First-principles data

Crystal; Method; Remark; E_f [eV per atom]
matlockite-type PbFI; PET-MAD-S 1.6 (machine-learned potential); doubtful: it relaxed to a cell whose proportions differ from the given one's by over 8%; -1.76